Simulation summary

- Cl6FeW (space group Cc): r2SCAN+U+rVV10 maximum atomic magnetic moment μ_max 4.02 Bohr magnetons, saturation magnetization 0.12 T, energy of the lowest non-ferromagnetic order relative to the ferromagnetic state -72.5 meV per magnetic atom
- CrCO3 (space group C2/c): r2SCAN+U maximum atomic magnetic moment μ_max 3.15 Bohr magnetons, saturation magnetization 0.00 T, energy of the lowest non-ferromagnetic order relative to the ferromagnetic state -9 meV per magnetic atom
- F2Gd2N (space group P-3m1): r2SCAN maximum atomic magnetic moment μ_max 6.91 Bohr magnetons, saturation magnetization 0.00 T, absolute DOS spin polarization at EF 0.0 %, energy of the lowest non-ferromagnetic order relative to the ferromagnetic state -6 meV per magnetic atom
- N2SrV (space group P4/nmm): r2SCAN maximum atomic magnetic moment μ_max 0.64 Bohr magnetons, saturation magnetization 0.00 T, energy of the lowest non-ferromagnetic order relative to the ferromagnetic state -15 meV per magnetic atom
- Ac2MnVO6 (space group C2/m): r2SCAN+U maximum atomic magnetic moment μ_max 4.12 Bohr magnetons, saturation magnetization 0.00 T, energy of the lowest non-ferromagnetic order relative to the ferromagnetic state -4 meV per magnetic atom
- CrCsLi4Te4 (space group Imma): r2SCAN maximum atomic magnetic moment μ_max 3.20 Bohr magnetons, saturation magnetization 0.00 T, energy of the lowest non-ferromagnetic order relative to the ferromagnetic state -3 meV per magnetic atom
- rhombohedral iron(III) fluoride (space group R-3c): r2SCAN+U maximum atomic magnetic moment μ_max 4.08 Bohr magnetons, saturation magnetization 0.00 T, energy of the lowest non-ferromagnetic order relative to the ferromagnetic state -135 meV per magnetic atom; vs experiment: ordered moment = 4.45 μB (rhombohedral, for Fe, neutron diffraction), saturation magnetisation = 0.004 T (300 K, weak net moment of antiferromagnet)
- Fe2K3S6Zn2 (space group C2/m): r2SCAN maximum atomic magnetic moment μ_max 3.48 Bohr magnetons, saturation magnetization 0.00 T, energy of the lowest non-ferromagnetic order relative to the ferromagnetic state -13 meV per magnetic atom
- BrI3Mn4O2 (space group Amm2): r2SCAN maximum atomic magnetic moment μ_max 3.95 Bohr magnetons, saturation magnetization 0.00 T, energy of the lowest non-ferromagnetic order relative to the ferromagnetic state -159 meV per magnetic atom
- Cl12Fe3Rb5 (space group Cm): r2SCAN+U+rVV10 maximum atomic magnetic moment μ_max 4.02 Bohr magnetons, saturation magnetization 0.00 T, energy of the lowest non-ferromagnetic order relative to the ferromagnetic state -86 meV per magnetic atom
- MnN2Ti (space group P4/mmm): r2SCAN maximum atomic magnetic moment μ_max 3.32 Bohr magnetons, saturation magnetization 0.00 T, absolute DOS spin polarization at EF 0.0 %, energy of the lowest non-ferromagnetic order relative to the ferromagnetic state -39 meV per magnetic atom
- CdCr2Te4 (space group Fd-3m): PBE maximum atomic magnetic moment μ_max 3.02 Bohr magnetons, saturation magnetization 0.35 T, absolute DOS spin polarization at EF 65 %, energy of the lowest non-ferromagnetic order relative to the ferromagnetic state 22 meV per magnetic atom
- Co4Fe3S (space group Im-3m): PBE maximum atomic magnetic moment μ_max 2.83 Bohr magnetons, saturation magnetization 1.89 T, absolute DOS spin polarization at EF 51 %, energy of the lowest non-ferromagnetic order relative to the ferromagnetic state 120 meV per magnetic atom
- Co2TaSn (space group Fm-3m): r2SCAN maximum atomic magnetic moment μ_max 1.45 Bohr magnetons, saturation magnetization 0.60 T, absolute DOS spin polarization at EF 90 %, energy of the lowest non-ferromagnetic order relative to the ferromagnetic state 44 meV per magnetic atom
- Co2CrS6 (space group Pnnm): PBE maximum atomic magnetic moment μ_max 1.12 Bohr magnetons, saturation magnetization 0.00 T, absolute DOS spin polarization at EF 79 %
- B2CeRh3 (space group P6/mmm): PBE maximum atomic magnetic moment μ_max 0.63 Bohr magnetons, saturation magnetization 0.10 T, absolute DOS spin polarization at EF 44 %, energy of the lowest non-ferromagnetic order relative to the ferromagnetic state 2 meV per magnetic atom; vs experiment: ordered moment = 0.56 μB (for Ce, polarized neutron diffraction), saturation moment per atom = 0.0617 μB (magnetization)
- Co14Mn3Y2 (space group R-3m): r2SCAN maximum atomic magnetic moment μ_max 3.08 Bohr magnetons, saturation magnetization 1.52 T, absolute DOS spin polarization at EF 55 %, energy of the lowest non-ferromagnetic order relative to the ferromagnetic state 81 meV per magnetic atom
- CrMo2O6V (space group R3): r2SCAN+U (remark: the magnetic order is undecided) maximum atomic magnetic moment μ_max 2.46 Bohr magnetons, saturation magnetization 0.00 T
- KNiO4Ru (space group P-1): PBE+U maximum atomic magnetic moment μ_max 1.65 Bohr magnetons, saturation magnetization 0.00 T, energy of the lowest non-ferromagnetic order relative to the ferromagnetic state -169 meV per magnetic atom
- FeHf9Re4 (space group P63/mmc): r2SCAN (remark: the magnetic order is undecided) maximum atomic magnetic moment μ_max 0.32 Bohr magnetons, saturation magnetization 0.00 T, absolute DOS spin polarization at EF 0.0 %, energy of the lowest non-ferromagnetic order relative to the ferromagnetic state 0.0 meV per magnetic atom
- WTe2 (space group Pa-3): r2SCAN+rVV10 maximum atomic magnetic moment μ_max 1.66 Bohr magnetons, saturation magnetization 0.31 T, absolute DOS spin polarization at EF 79 %, energy of the lowest non-ferromagnetic order relative to the ferromagnetic state 56 meV per magnetic atom
- Ba2Mn5O15Sr3 (space group P4/mmm): r2SCAN+U maximum atomic magnetic moment μ_max 2.55 Bohr magnetons, saturation magnetization 0.00 T, energy of the lowest non-ferromagnetic order relative to the ferromagnetic state -31 meV per magnetic atom
- ThNi5H6 (space group P3m1): r2SCAN maximum atomic magnetic moment μ_max 0.56 Bohr magnetons, saturation magnetization 0.00 T, absolute DOS spin polarization at EF 0.0 %, energy of the lowest non-ferromagnetic order relative to the ferromagnetic state -11 meV per magnetic atom
- Co2OsSi (space group F-43m): r2SCAN maximum atomic magnetic moment μ_max 1.85 Bohr magnetons, saturation magnetization 0.85 T, absolute DOS spin polarization at EF 60 %, energy of the lowest non-ferromagnetic order relative to the ferromagnetic state 70 meV per magnetic atom